First-principles data

compound, symmetry, theory, remark, "calculated smallest vertical gap relative to the band gap E_g, both from DD-RSH-CAM [eV]"
Tl2HgCdInTa3O14, C2/c, DD-RSH-CAM with spin-orbit coupling, -, 0.00
monazite-type SrSeO4, -, DD-RSH-CAM with spin-orbit coupling, -, 0.03
cubic perovskite SrGeO3, -, DD-RSH-CAM with spin-orbit coupling, -, 0.64
Mg2SeS, P-4m2, DD-RSH-CAM with spin-orbit coupling, -, 0.00
BiAl(BO3)2, R-3, DD-RSH-CAM with spin-orbit coupling, -, 0.16
GeSeS, P21/c, DD-RSH-CAM with spin-orbit coupling, -, 0.18
SiPoO4, I41/amd, DD-RSH-CAM with spin-orbit coupling, -, 0.05
V2W8Mo2O35, P-1, DD-RSH-CAM with spin-orbit coupling, -, 0.27
Dy3Al5O12, Ia-3d, DD-RSH-CAM, 4f levels left out, 0.00
TlOCN, Ima2, DD-RSH-CAM with spin-orbit coupling, -, 0.00